Calculated properties

Within r2SCAN, 1.4×10²¹ cm⁻³ Cd-doped GaAlAs2 (P-4m2 host, Ga-site dopant fraction 12.5%) (ordered alloy at its undoped r2SCAN lattice constants, regularly spaced neutral dopants with local -42m symmetry) (remark: not checked against measurements) is found to have an average first-shell distance around cadmium of 2.588 angstrom, a displacement of the Cd atom from its ideal lattice site of 0.00 angstrom and an average distance from the original host atom to its nearest neighbors before substitution of 2.460 angstrom.